1. AsGa₃N₂ (P6₃mc), neutral Ga vacancy (next to 3 N), pure-element reservoirs, 48-atom supercell: PBEsol (remark: doubtful) defect formation energy 1.30 eV
2. BrF₄K (I4/mcm), neutral F interstitial, pure-element reservoirs, 24-atom supercell: LDA (remark: doubtful: it includes the strain energy of another functional's geometry) defect formation energy 0.00 eV
3. IrAl2O6 (P42/mnm), neutral Al-on-Ir antisite, 36-atom cell, from the pure elements: SCAN (remark: doubtful: it includes the strain energy of another functional's geometry) defect formation energy -3.45 eV
4. AuF₁₂Sb₂ (P-1), neutral F vacancy (site 3 of 6), pure-element reservoirs, 30-atom supercell: HSE06+D3(BJ) (remark: doubtful: it includes the strain energy of another functional's geometry) defect formation energy 2.23 eV
5. Al₆Ga₂Sr (P4/mmm), neutral Al vacancy (site 3 of 3), pure-element reservoirs, 36-atom supercell: r2SCAN (remark: doubtful) defect formation energy 0.80 eV
6. Al₈Cu₄La (Immm), neutral antisite La on the Al sublattice (site 2 of 4), pure-element reservoirs, 26-atom supercell: LDA (remark: doubtful: it includes the strain energy of another functional's geometry) defect formation energy 1.63 eV
7. Al₂LaSi₂ (I4/mmm), neutral Al vacancy, pure-element reservoirs, 45-atom supercell: WC (remark: doubtful: it includes the strain energy of another functional's geometry) defect formation energy 0.16 eV
8. AgCu₆In (P-6m2), neutral O interstitial, pure-element reservoirs, 24-atom supercell: BEEF-vdW (remark: doubtful: it includes the strain energy of another functional's geometry) defect formation energy 0.21 eV
9. LaSeSn (P4/nmm), neutral antisite Sn on the La sublattice, pure-element reservoirs, 24-atom supercell: r2SCAN+SOC (remark: doubtful: it includes the strain energy of another functional's geometry) defect formation energy 4.68 eV
10. ordered PbS₀.₆₂₅Se₀.₃₇₅ (Pm), neutral Se vacancy (site 3 of 3), pure-element reservoirs, 32-atom supercell: SevenNet-0 (machine-learned potential) defect formation energy 1.42 eV
11. GaPt₁₂Sn₃ (P4/mmm), neutral Pt vacancy (site 5 of 5), pure-element reservoirs, 32-atom supercell: PBEsol defect formation energy 0.69 eV
12. CMo₆N₃Ti₂ (C2), neutral Mo vacancy (next to 3 N), pure-element reservoirs, 36-atom supercell: PET-OMat-S (machine-learned potential) defect formation energy 1.53 eV
13. MoNi2Si2 (P4/mbm), neutral Si-on-Mo antisite, 30-atom cell, from the pure elements: r2SCAN defect formation energy 2.35 eV
14. CoGe₂Sr (R-3m), neutral Sr vacancy, pure-element reservoirs, 32-atom supercell: r2SCAN+rVV10 (remark: doubtful: it includes the strain energy of another functional's geometry) defect formation energy 3.07 eV
15. Mo₅Ta₂Ti (I4/mmm), neutral Mo vacancy (next to 8 Mo), pure-element reservoirs, 32-atom supercell: r2SCAN+SOC (remark: doubtful: it includes the strain energy of another functional's geometry) defect formation energy 4.56 eV
16. Al₃As₅Ga₃Sb (Pm), neutral As vacancy (site 5 of 5), pure-element reservoirs, 24-atom supercell: MACE-MPA-0 (machine-learned potential) defect formation energy 3.25 eV
17. Nb5S2 (P-1), neutral S vacancy, 28-atom cell, Nb-rich: AM05 (remark: doubtful: it includes the strain energy of another functional's geometry) defect formation energy 1.58 eV
18. GaIr₃Y₂ (R-3m), neutral antisite Y on the Ga sublattice, pure-element reservoirs, 48-atom supercell: HSE06 (remark: doubtful: it includes the strain energy of another functional's geometry) defect formation energy 1.68 eV
19. Ba₃Cu₂O₅S₂Sc₂ (I4/mmm), neutral O vacancy (site 1 of 2), pure-element reservoirs, 28-atom supercell: r2SCAN+rVV10 defect formation energy 6.87 eV
20. F₅Li₂MoO (Cm), neutral F vacancy (site 2 of 3), pure-element reservoirs, 27-atom supercell: N12 (remark: doubtful: it includes the strain energy of another functional's geometry) defect formation energy 5.42 eV
21. Ag₆InSb (P4/mmm), neutral Sb vacancy, pure-element reservoirs, 32-atom supercell: rMS-RPBEl (remark: doubtful: it includes the strain energy of another functional's geometry) defect formation energy 0.96 eV
22. CdHgMgTe₃ (P-4m2), neutral Hg interstitial, pure-element reservoirs, 24-atom supercell: PET-OMat-S (machine-learned potential) defect formation energy 1.32 eV
23. Ba₃S₇Ti₂ (I4/mmm), neutral Ba vacancy (9-fold site), pure-element reservoirs, 24-atom supercell: LDA (remark: doubtful: it includes the strain energy of another functional's geometry) defect formation energy 6.90 eV
24. ordered Rb₁.₅Na₀.₅RuO₄ (P-3m1), neutral Na interstitial, pure-element reservoirs, 28-atom supercell: r2SCAN+rVV10 defect formation energy -1.16 eV
25. Al₇CoTa₂Ti₂ (Imm2), neutral H interstitial, pure-element reservoirs, 24-atom supercell: HSE06 (remark: doubtful: it includes the strain energy of another functional's geometry) defect formation energy 0.36 eV
26. NaRhSe2 (R-3m), neutral Rh-on-Se antisite, 28-atom cell, from the pure elements: PBEsol defect formation energy 3.31 eV
27. In2Al2PAs3 (Amm2), neutral Al-on-P antisite, 32-atom cell, from the pure elements: LDA (remark: doubtful: it includes the strain energy of another functional's geometry) defect formation energy 2.72 eV
28. MoTi₅ (P-1), neutral Mo vacancy, 36-atom simulation cell, Mo-rich chemical potentials: rMS-RPBEl (remark: doubtful: it includes the strain energy of another functional's geometry) defect formation energy 2.38 eV
29. BaBi₂Mg₂ (I4/mmm), neutral Mg vacancy, pure-element reservoirs, 45-atom supercell: PET-MAD-S 1.6 (machine-learned potential) defect formation energy 1.46 eV
30. Pb₇S₅Se₂ (I4/mmm), neutral Se vacancy, pure-element reservoirs, 28-atom supercell: PET-MAD-S 1.6 (machine-learned potential) defect formation energy 2.43 eV
31. N₆NbTiZr₄ (P3m1), neutral N vacancy (site 5 of 6), pure-element reservoirs, 48-atom supercell: PBEsol defect formation energy 2.43 eV
32. Bi₂Cs₅Cu (R-3m), neutral Bi vacancy, pure-element reservoirs, 32-atom supercell: PBEsol defect formation energy 2.93 eV